Calculated properties

Formula, Space group, Case, Method, Result
LaRuAsO, P4/nmm, "Zr substituting for La, 25% Zr", HSE06, D(E) averaged from about 0.4 eV below to about 0.4 eV above E_F 0.133 states/eV per atom
monoclinic intermetallic Ag4Al3, #12, -, r2SCAN, average volume per atom 16.4 Å³ per atom